Calculations on ZrNbSi2As2 (P4mm) with PET-OMAD-S (machine-learned potential) yield a K_0 of 137 GPa.
Calculations on orthorhombic Cu₂SiS₂Te (Imm2, No. 44) with DFT (PBEsol) yield a K_0 of 80 GPa.
Calculations on tetragonal Cr₃Pt₄Cu (P4/mmm, No. 123) with DFT (PBEsol) (remark: not the ground state) yield a K_0 of 266 GPa.
Calculations on Cs2NaYbF6 (Fm-3m) with SevenNet-0 (machine-learned potential) yield a K_0 of 32 GPa.
Calculations on tetragonal FeRh₄AuGa₂ (P4/mmm, No. 123) with PET-OMat-S (machine-learned potential) (remark: doubtful: it relaxed to a cell whose proportions differ from the given one's by over 8%) yield a K_0 of 186 GPa.
With MACE-MPA-0 (machine-learned potential), we obtain for VCu3 (Pm-3m) a K_0 of 124 GPa.
With MACE-MPA-0 (machine-learned potential), we obtain for orthorhombic InCuS (Pnma, No. 62) (remark: doubtful: it relaxed to a cell whose proportions differ from the given one's by over 8%) a K_0 of 44 GPa.
Calculations on rhombohedral CaHfCl₆ (R3̄, No. 148) with hybrid DFT (HSE06) yield a K_0 of 13 GPa.
With hybrid DFT (HSE06), we obtain for rhombohedral TiGaCl₆ (R3̄, No. 148) a K_0 of 26 GPa.
Calculations on orthorhombic Cs₄Au₂PSb (Amm2, No. 38) with hybrid DFT (HSE06) yield a K_0 of 15 GPa.
Calculations on Co3NiGa2 (P-3m1) with PET-OMat-S (machine-learned potential) yield a K_0 of 181 GPa.
Calculations on Pb2CdSnTe4 (R3m) with PET-MAD-S 1.6 (machine-learned potential) yield a K_0 of 40 GPa.